First-principles data

According to DFT (LDA), a neutral native Si interstitial in Si11C (space group Pmm2) (supercell of 48 atoms) has a calculated HOMO-LUMO gap of 0.076 eV.

At the hybrid DFT (HSE06) level, a (100) film of SrB2C2 (thickness ≈ 8 Å, indexed as {110} in the underlying tetragonal cell, Ga substituted for the outermost B) shows a calculated E_gap of 0.00 eV.

According to DFT (PBEsol), Cs2AuAs (space group Cmcm) has an electron effective mass of 0.38 m₀.

According to DFT (r2SCAN), substitutional Mn on the Ni site in hexagonal perovskite BaNiO3 (substituted fraction x = 1/12) has a net magnetic moment of the simulation cell (spin only) of 3 Bohr magnetons and a largest single-site spin moment (m_max) of 2.559 Bohr magnetons.

According to DFT (LDA), substitutional Co on the Si site (site 3 of 6) in GeSi3C (space group R3m) (substituted fraction x = 1/18) has a density of states within about 0.4 eV of the Fermi energy of 0.183 states/eV per atom.

At the r2SCAN+SOC level, Ba2Ag (space group P-3m1) shows a density of states within about 0.4 eV of the Fermi energy of 1.016 states/eV per atom.

At the DFT (PBEsol) level, substitutional Zn on the Sn site in Ti4C2GeSn (space group P-6m2) (substituted fraction x = 1/4) shows a substitution energy of 0.16 eV.

According to DFT (PBEsol), the (11-20) surface of Mn3Fe3Co (space group R3m) (4.9 Å film) (remark: not the ground state; doubtful) has a specific surface energy of 3.20 J m-2.

As measured, undoped Pb3O4 (red lead, P42/mbc) has a band gap of 2.14 eV. At the DFT (LDA) level, substitutional Nb on the Pb site (6-fold site) in red lead (Pb3O4) (substituted fraction x = 1/12) (remark: doubtful) shows a calculated widest gap in the density of states around E_F of 0.318 eV.

According to DFT (PBEsol), Hf2TiRh3 (110) (space group P4/mmm) (8.7-Å-thick slab) has a density of states within about 0.2 eV of the Fermi energy of 0.762 states/eV per atom.

At the DFT (PBEsol) level, In substituting for Sn in NiCuSn4 (space group P4/mmm) (1 in 16) shows a substitution energy of -0.09 eV.

According to hybrid DFT (HSE06), substitutional Se on the Cl site in KClF2 (space group R-3m) (substituted fraction x = 1/8) has a net magnetic moment of the simulation cell (spin only) of 1 Bohr magnetons and a largest single-site spin moment (m_max) of 0.544 Bohr magnetons.

According to SCAN, PbGeO4 (space group Pnc2) (remark: doubtful: it includes the strain energy of another functional's geometry) has an enthalpy of mixing ΔH_mix from the Pbcn end members PbO2 and GeO2 of 78.78 meV/atom.

According to DFT (PBEsol), Ti substituting for Zr (site 1 of 2) in Hf3Zr4TaN8 (space group R-3m) (1 in 8) has a density of states within about 0.4 eV of the Fermi energy of 0.337 states/eV per atom.

According to DFT (LDA), Ge7SbSi16 (space group C2/m) (close pair) (remark: doubtful: it includes the strain energy of another functional's geometry) has a pair interaction energy (negative = attractive) of 0.254 eV.

According to hybrid DFT (HSE06), Bi substituting for As in a sheet of Ni5AsTe2 (1 in 4) has a calculated HOMO-LUMO gap of 0.000 eV.

At the DFT (r2SCAN) level, Pd8AgZn2 (space group Immm) shows an enthalpy of formation of -0.21 eV/atom.

At the PET-OMAD-S (machine-learned potential) level, Zr4Ru (space group R-3m) shows an enthalpy of formation of -0.26 eV/atom.

According to hybrid DFT (HSE06), a neutral vacancy on the Rh sublattice (site 2 of 3) in La2Rh4ZnGa3 (space group P-4m2) (supercell size: 30 atoms, reference: pure elements) (remark: doubtful: it includes the strain energy of another functional's geometry) has a formation energy of 2.28 eV.

At the HSEsol level, a (100) film of Sc2Ni6Si (ca. 8 Å thick, in the ordered crystal's own setting) shows a calculated E_gap of 0.00 eV.

At the DFT (r2SCAN) level, Co2WGe2 (space group Fmmm) shows a lattice parameter a of 5.082 Å, a lattice parameter b of 5.084 Å, a c-axis lattice parameter of 10.26 Å, a mass per unit volume of 11.20 g cm⁻³, an average distance from each atom to its closest neighbor of 2.367 Å and an avg. distance from Ge to its 5 NNs of 2.285 Å.

At the r2SCAN+D4 level, CuAg2O (space group C2/m) shows a density of states within about 0.4 eV of the Fermi energy of 0.275 states/eV per atom.

According to AM05, Zr2InAl (space group Pmmm) has a bulk elastic modulus of 107 GPa.

At the DFT (PBEsol) level, Sr2MgSb2 (100) (space group Cmc2_1) (4.7-Å-thick slab) shows a specific surface energy of 0.72 J m-2.